{"formula": "gaseous VCl3(NEt2)", "case": "name: trichloro(diethylamido)vanadium", "xc": "binary-encounter-Bethe (BEB) theory on Hartree-Fock orbitals with an ωB97M-V threshold", "remark": "not checked against measurements; its ionization threshold is unsure", "maximum total electron-impact ionization cross section [Å²]": 23.5, "electron energy at the peak of the ionisation cross section [eV]": 77}
{"formula": "gaseous PI2", "case": "name: phosphorus diiodide", "xc": "binary-encounter-Bethe (BEB) theory on Hartree-Fock orbitals with an ωB97M-V threshold", "remark": "this method missed its lab check", "maximum total electron-impact ionization cross section [Å²]": 14.0}
{"formula": "gaseous PMe3", "case": "name: trimethylphosphine", "xc": "binary-encounter-Bethe (BEB) theory on Hartree-Fock orbitals with an ωB97M-V threshold", "remark": "this method missed its lab check", "maximum total electron-impact ionization cross section [Å²]": 12.6}
{"formula": "gaseous SiH(NEt2)", "case": "name: (diethylamido)hydridosilicon", "xc": "binary-encounter-Bethe (BEB) theory on Hartree-Fock orbitals with an ωB97M-V threshold", "remark": "this method missed its lab check", "maximum total electron-impact ionization cross section [Å²]": 16.5}
{"formula": "gaseous Ga(allyl)Me", "case": "name: (allyl)(methyl)gallium", "xc": "binary-encounter-Bethe (BEB) theory on Hartree-Fock orbitals with an ωB97M-V threshold", "remark": "this method missed its lab check", "maximum total electron-impact ionization cross section [Å²]": 13.9}
{"formula": "gaseous Bi(NMe2)2", "case": "name: bis(dimethylamido)bismuth", "xc": "binary-encounter-Bethe (BEB) theory on G0W0 levels//ωB97X-D3(BJ)", "remark": "this method missed its lab check", "maximum total electron-impact ionization cross section [Å²]": 23.2}
{"formula": "gaseous SnMe(OMe)", "case": "name: methoxo(methyl)tin", "xc": "binary-encounter-Bethe (BEB) theory on Hartree-Fock orbitals with an ωB97M-V threshold", "remark": "this method missed its lab check", "maximum total electron-impact ionization cross section [Å²]": 11.5}
{"formula": "gaseous Al(SiH3)", "case": "name: (silyl)aluminium", "xc": "binary-encounter-Bethe (BEB) theory on Hartree-Fock orbitals with an ωB97M-V threshold", "remark": "this method missed its lab check", "maximum total electron-impact ionization cross section [Å²]": 9.29}
{"formula": "gaseous As(OH)(OiPr)2", "case": "name: hydroxydiisopropoxyarsine", "xc": "binary-encounter-Bethe (BEB) theory on Hartree-Fock orbitals with an ωB97M-V threshold", "remark": "this method missed its lab check", "maximum total electron-impact ionization cross section [Å²]": 22.8}
{"formula": "gaseous NbCl5(C2H4)", "case": "name: pentachloro(ethylene)niobium", "xc": "binary-encounter-Bethe (BEB) theory on G0W0 levels//ωB97X-D3(BJ)", "remark": "not checked against measurements", "maximum total electron-impact ionization cross section [Å²]": 27.3, "electron energy at the peak of the ionisation cross section [eV]": 69}
{"formula": "gaseous BF3(py)", "case": "name: trifluoro(pyridine)boron", "xc": "binary-encounter-Bethe (BEB) theory on Hartree-Fock orbitals with an ωB97M-V threshold", "remark": "this method missed its lab check", "maximum total electron-impact ionization cross section [Å²]": 14.5}
{"formula": "gaseous SeO2Br", "case": "name: bromodioxoselenium", "xc": "binary-encounter-Bethe (BEB) theory on G0W0 levels//ωB97X-D3(BJ)", "remark": "this method missed its lab check", "maximum total electron-impact ionization cross section [Å²]": 10.3}
{"formula": "gaseous SiS", "case": "name: silicon monosulfide", "xc": "binary-encounter-Bethe (BEB) theory on G0W0 levels//ωB97X-D3(BJ)", "remark": "this method missed its lab check", "maximum total electron-impact ionization cross section [Å²]": 7.69}
{"formula": "gaseous ReF6", "case": "name: rhenium hexafluoride", "xc": "binary-encounter-Bethe (BEB) theory on G0W0 levels//ωB97X-D3(BJ)", "remark": "not checked against measurements", "maximum total electron-impact ionization cross section [Å²]": 11.1, "electron energy at the peak of the ionisation cross section [eV]": 118}
{"formula": "gaseous HfCl3(NHtBu)", "case": "name: (tert-butylamido)trichlorohafnium", "xc": "binary-encounter-Bethe (BEB) theory on G0W0 levels//ωB97X-D3(BJ)", "remark": "not checked against measurements", "maximum total electron-impact ionization cross section [Å²]": 28.0, "electron energy at the peak of the ionisation cross section [eV]": 72}
{"formula": "gaseous GaCl(NH2)", "case": "name: amidochlorogallium", "xc": "binary-encounter-Bethe (BEB) theory on Hartree-Fock orbitals with an ωB97M-V threshold", "remark": "this method missed its lab check", "maximum total electron-impact ionization cross section [Å²]": 8.62}
{"formula": "gaseous Sc(NMe2)3", "case": "name: tris(dimethylamido)scandium", "xc": "binary-encounter-Bethe (BEB) theory on G0W0 levels//ωB97X-D3(BJ)", "remark": "not checked against measurements", "maximum total electron-impact ionization cross section [Å²]": 31.1, "electron energy at the peak of the ionisation cross section [eV]": 72}
{"formula": "gaseous Hf(EtCp)(NMe2)", "case": "name: (dimethylamido)(ethylcyclopentadienyl)hafnium", "xc": "binary-encounter-Bethe (BEB) theory on G0W0 levels//ωB97X-D3(BJ)", "remark": "not checked against measurements; spin-contaminated", "maximum total electron-impact ionization cross section [Å²]": 33.6, "electron energy at the peak of the ionisation cross section [eV]": 67}
{"formula": "gaseous WHCl2", "case": "name: dichlorohydridotungsten", "xc": "binary-encounter-Bethe (BEB) theory on G0W0 levels//ωB97X-D3(BJ)", "remark": "not checked against measurements", "maximum total electron-impact ionization cross section [Å²]": 13.0, "electron energy at the peak of the ionisation cross section [eV]": 66}
{"formula": "gaseous Ga(tBu)2", "case": "name: bis(tert-butyl)gallium", "xc": "binary-encounter-Bethe (BEB) theory on Hartree-Fock orbitals with an ωB97M-V threshold", "remark": "this method missed its lab check", "maximum total electron-impact ionization cross section [Å²]": 24.9}
{"formula": "gaseous SbHBr2", "case": "name: dibromohydridoantimony", "xc": "binary-encounter-Bethe (BEB) theory on Hartree-Fock orbitals with an ωB97M-V threshold", "remark": "this method missed its lab check", "maximum total electron-impact ionization cross section [Å²]": 12.7}
{"formula": "gaseous Se(SiMe3)2", "case": "name: bis(trimethylsilyl)selenium", "xc": "binary-encounter-Bethe (BEB) theory on G0W0 levels//ωB97X-D3(BJ)", "remark": "this method missed its lab check", "maximum total electron-impact ionization cross section [Å²]": 31.4}
{"formula": "gaseous BH2(OMe)", "case": "name: methoxyborane", "xc": "binary-encounter-Bethe (BEB) theory on Hartree-Fock orbitals with an ωB97M-V threshold", "remark": "this method missed its lab check", "maximum total electron-impact ionization cross section [Å²]": 6.60}
{"formula": "gaseous WCl5(NMe3)", "case": "name: pentachloro(trimethylamine)tungsten", "xc": "binary-encounter-Bethe (BEB) theory on G0W0 levels//ωB97X-D3(BJ)", "remark": "not checked against measurements", "maximum total electron-impact ionization cross section [Å²]": 34.2, "electron energy at the peak of the ionisation cross section [eV]": 70}